Simulation summary

We ran DFT-r2SCAN on AlB2-type LuB₂(112̄1) surface and found that its surface formation energy is 2.51 J m-2. We ran DFT-r2SCAN on the (130) surface of CsAlSeS (P21/c) and found that its surface formation energy is 0.18 J m-2. When Zr₂ScYN₄(011̄8) surface (R3̄m, no. 166) is calculated with DFT-r2SCAN, the surface formation energy is 1.43 J m-2. When AgHf₃(310) surface (Pm3̄m, no. 221) is calculated with DFT-r2SCAN, the surface formation energy is 1.87 J m-2. When Sn₄CaTe₅(141) surface (Imm2, no. 44) is calculated with r2SCAN+rVV10, the surface formation energy is 0.39 J m-2. We ran DFT-r2SCAN on CsB₂C₁₂(0001) surface (P6/m, no. 175) and found that its surface formation energy is 0.18 J m-2. We ran DFT-r2SCAN on the (110) surface of TiSiO4 (Cmmm) and found that its surface formation energy is 0.82 J m-2. We ran r2SCAN+rVV10 on As₁₀S₁₂O₁₂(101̄4) surface (R3̄m, no. 166) and found that its surface formation energy is 0.08 J m-2. We ran DFT-r2SCAN on Mo₃V₂(123̄5) surface (R3̄m, no. 166) and found that its surface formation energy is 3.23 J m-2. When V₆Ni₄Bi₂Ag₃NaO₂₄(011) surface (I2₁2₁2₁, no. 24) is calculated with r2SCAN+U, the surface formation energy is 0.86 J m-2. When the (100) surface of ScMgAl2 (P4/mmm) is calculated with DFT-r2SCAN, the surface formation energy is 1.31 J m-2. When Mo₃Ta₂Lu₂Ca₃O₂₀(010) surface (C2/c, no. 15) is calculated with DFT-r2SCAN, the surface formation energy is 0.52 J m-2. When BaCsSb(101̄2) surface (P6₃/mmc, no. 194) is calculated with DFT-r2SCAN, the surface formation energy is 0.33 J m-2. When the (10-11) surface of LiLuMo3O8 (P63mc) is calculated with r2SCAN+U (remark: may be polar), the surface formation energy is 1.78 J m-2. We ran DFT-r2SCAN on BeCrNdB₃(110) surface (Cmmm, no. 65) and found that its surface formation energy is 2.04 J m-2. We ran DFT-PBEsol on Sn₂InY(212) surface (P4/mmm, no. 123) and found that its surface formation energy is 0.70 J m-2. We ran DFT-r2SCAN on Bi₂TeSe₂(011̄8) surface (R3m, no. 160) and found that its surface formation energy is 0.26 J m-2. When In₃Li₂Ge₃(132) surface (Imm2, no. 44) is calculated with DFT-PBEsol, the surface formation energy is 0.70 J m-2. When the (111) surface of Sr4Ga10Sn13 (I-43m) is calculated with DFT-PBEsol, the surface formation energy is 0.57 J m-2. When the (103) surface of ScAsTe3 (Pnma) is calculated with r2SCAN+rVV10, the surface formation energy is 0.25 J m-2. We ran r2SCAN+rVV10 on ordered AlSb₀.₂₅As₀.₇₅(010) surface (Pmn2₁, no. 31) and found that its surface formation energy is 0.79 J m-2. We ran DFT-r2SCAN on PtNiS₂(111) surface (P4₂/m, no. 84) (ISPIN = 1) and found that its surface formation energy is 0.99 J m-2. When Pd₃Ca₂Li(011̄2) surface (R3̄m, no. 166) is calculated with DFT-r2SCAN, the surface formation energy is 0.94 J m-2. We ran DFT-r2SCAN on NiFe₃(110) surface (P4/mmm, no. 123) and found that its surface formation energy is 2.58 J m-2.